orthorhombic CGe₇ (Pmm2, orthorhombic); DFT (r2SCAN); enthalpy of formation 0.27 eV/atom
orthorhombic C₂GeSi₇ (Imm2, orthorhombic); PET-OMAD-S (machine-learned potential); enthalpy of formation 0.25 eV/atom
MgPb2SnTe4 (P2/m); DFT (r2SCAN); hole conductivity effective mass (directional harmonic mean) 0.066 m0
orthorhombic LaYO3 (Pnma), at 9 GPa; DFT (r2SCAN) (remark: without LO-TO splitting); top zone-centre optical mode 653 cm-1
tetragonal Pb₂Ba₂SbSe₂Br (I4/mmm, tetragonal); HLE16; average high-frequency dielectric constant 7.427; long-wavelength index of refraction (isotropic average) 2.725
orthorhombic AgHS (Aem2, orthorhombic), (100)-plane biaxial strain: +1.5%, cell clamped out of plane; r2SCAN+D3(BJ) (remark: doubtful: it relaxed to a cell whose proportions differ from the given one's by over 8%; without LO-TO splitting); top zone-centre optical mode 2465 cm-1
trigonal Bi₂TiZr₃P₂ (P3m1, trigonal); WC; calculated band gap 0.00 eV
orthorhombic IrSr₂Ge (Amm2, orthorhombic); DFT (r2SCAN); electron-phonon coupling strength λ 0.327; electronic mean free path at room temperature 6.776 nm
orthorhombic V₄CoTiHf₂Ge₄ (Amm2, orthorhombic), under 15 GPa pressure; DFT (PBEsol); DOS within ~0.4 eV of EF 0.702 states/eV per atom
cubic Pd₂HfMg (Fm-3m, cubic); DFT-LDA; DOS within ~0.2 eV of EF 0.590 states/eV per atom; ⟨vF⟩ 6.070 10⁵ m/s
rhombohedral In₅P₂AsN₂ (R3m, rhombohedral); r2SCAN+SOC; DOS within ~0.2 eV of EF 0.068 states/eV per atom
cubic BiNb₃ (Pm-3n, cubic); DFT (r2SCAN); cell volume per atom 19.2 A^3/atom